{"compound": "PdAu5", "space_group": "Cmmm", "system": "on the lattice of NiAu5", "method": "PBEsol+DMFT", "highest long-lived on-site d-electron moment in the paramagnetic (PM) phase [Bohr magnetons]": 0.014, "maximum instantaneous local moment of a d shell [Bohr magnetons]": 0.612, "ratio of the quasiparticle effective mass to the band mass": 1.007}
{"compound": "ordered Ca2MgS0.5Se2.5", "space_group": "C2/m", "method": "PET-OMat-S+D3(BJ) (machine-learned potential)", "heat of formation [eV per atom]": -1.84}
{"compound": "Hf2TiSnC4", "space_group": "P3m1", "method": "hybrid DFT (HSE06)", "heat of formation [eV per atom]": -0.12}
{"compound": "SnPbSSe", "space_group": "Cm", "method": "DFT-PBEsol", "Hill-averaged shear modulus GH [GPa]": 29.15, "VRH Young's modulus [GPa]": 73.20, "highest zone-center phonon frequency of the computed cell [cm⁻¹]": 205.0, "ΔH_mix relative to Pb2SSe (C2/m) and Sn2SSe (C2/m) [meV atom⁻¹]": 2.691, "VRH Poisson's ratio": 0.255, "polycrystalline longitudinal sound velocity [km s⁻¹]": 3.569}